tetragonal Sn<sub>4</sub>Ni (I4/mmm, No. 139), (001) in-plane biaxial strain of -2.4% by HSE (remark: without LO-TO splitting) -> ω<sub>max</sub>(Γ) 185 1/cm